Computed values

SG4 predicts that intermetallic Rh4NiAuZn6 in I4/mmm has a volume per atom of 13.3 A^3/atom.

MACE-MPA-0 (machine-learned potential) gives MgCdSe2 (magnesium cadmium selenide) in P-3m1 an elastic tensor component C44 of 12.90 GPa, a Poisson's ratio (Voigt–Reuss–Hill average) of 0.360, a vL (polycrystal) of 4.022 km s⁻¹, a transverse acoustic velocity vT in polycrystalline form of 1.881 km s⁻¹ and an elastic-constant Debye temperature TD of 223.3 K.

r2SCAN predicts that CsKTl2Se4 in I4 has a volume per atom of 32.4 A^3/atom.

PBEsol gives CaW2O6 (calcium tungsten oxide) in P-31m a heat of formation of -2.32 eV/atom.